When cleavage on the (100) plane of TiSi$_{2}$ (Cmcm) (C49 structure, setting with b the long axis and a < c) is calculated with DFT-r2SCAN (remark: this method missed its lab check; r2SCAN probably overstates the clean faces' magnetism; leaves out plastic flow and lattice trapping), the Griffith mode-I fracture toughness (lowest over the crack front's directions) is 1.05 MPa m^0.5 and the Griffith mode-I fracture toughness (highest over the crack front's directions) is 1.10 MPa m^0.5.